We ran r²SCAN on the (001) facet of FeAl in P4/mmm and found that its surface energy σ is 2.54 J m-2.
We ran GGA-PBEsol on the (0001) facet of Mg6BeB2 in P31m and found that its surface energy σ is 0.72 J m-2.
When ZnAl3GeN5 in P21 is calculated with r2SCAN, of the electrons alone, at long wavelengths, the birefringence Δn is 0.041 and the RI is 2.164.
In experiments on ZnO (P63mc), the thermal conductivity is 54 W/(m K) (single crystal, along c, 300 K). We ran r²SCAN on wurtzite ZnO in P63mc (temperature: 300, grain: 20) and found that its lattice thermal conductivity κ_L in the c direction at 300 K from the phonon BTE with the r2SCAN functional is 53.39 W/(m·K).